{"formula": "AlSb(110) with a NdSe(100) overlayer", "xc": "r2SCAN+rVV10 with HSE06 band edges", "remark": "this method failed a lab check: a barrier's change between two metals on one substrate; 4f levels left out", "electron barrier [eV]": 1.15, "hole barrier [eV]": 0.402}
{"formula": "Ti(0001)/BaO-ended BaZrO3(001)", "xc": "r2SCAN+rVV10 with HSE06 band edges", "electron barrier [eV]": 0.407}
{"formula": "Nb(110)/MgF2(101)", "xc": "r2SCAN+rVV10 with HSE06 band edges", "electron barrier [eV]": 2.63}
{"formula": "Ge2ON2(110) with a Cu(110) overlayer", "xc": "r2SCAN+rVV10 with HSE06 band edges", "remark": "this method failed a lab check: a barrier's change between two metals on one substrate", "electron barrier [eV]": 2.03, "hole barrier [eV]": 2.43}
{"formula": "Mg4Ta2O9(0001) with a hexagonal Co(0001) overlayer", "xc": "r2SCAN+rVV10 with HSE06 band edges", "remark": "this method failed a lab check: a barrier's change between two metals on one substrate", "electron barrier [eV]": 3.13, "hole barrier [eV]": 2.75}
{"formula": "rhombohedral Al2O3(0001) with a hexagonal C(0001) overlayer", "xc": "r2SCAN+rVV10 with HSE06 band edges", "remark": "this method failed a lab check: a barrier's change between two metals on one substrate", "electron barrier [eV]": 5.44, "hole barrier [eV]": 2.76, "lab value": "the interface of C with Al2O3: valence band offset 2.9 eV (in size, film, 120 C ALD Al2O3 on hydrogen-terminated diamond, XPS); the interface of C with Al2O3 (amorphous): conduction band offset 1.78 eV (C's edge is the higher, from valence offset and gaps; ALD film on H-terminated diamond, XPS)"}
{"formula": "Zr5Si3–BeTe(110) interface", "xc": "r2SCAN with HSE06 band edges", "remark": "this method failed a lab check: a barrier's change between two contacts on one III–V crystal; this method failed a lab check: a barrier's change between two nitrides or other such compounds on Si or Ge", "electron barrier [eV]": 1.31, "hole barrier [eV]": 1.09}
{"formula": "Pnma PdSi(011) on I4/mmm Sr2TiO4(001)", "xc": "r2SCAN+rVV10 with HSE06 band edges", "remark": "this method failed a lab check: a barrier's change between two metals on one substrate", "electron barrier [eV]": 0.104, "hole barrier [eV]": 3.43}
{"formula": "Pbcn Mo2C(101) on Pnma MoO3(100)", "xc": "r2SCAN+rVV10 with HSE06 band edges", "remark": "this method failed a lab check: a barrier's change between two metals on one substrate", "electron barrier [eV]": 0.247, "hole barrier [eV]": 2.96}
{"formula": "SnS monolayer contacted by Nb2CS2", "xc": "r2SCAN+rVV10 with HSE06 band edges", "remark": "this method failed a lab check: a barrier's change between two contacts, against spectra", "electron barrier [eV]": 1.86, "hole barrier [eV]": 0.275}
{"formula": "Pt(111)/MgO(001)", "xc": "r2SCAN+rVV10 with HSE06 band edges", "electron barrier [eV]": 4.34}
{"formula": "La(001)/SrF2(111)", "xc": "r2SCAN+rVV10 with HSE06 band edges", "electron barrier [eV]": 1.63}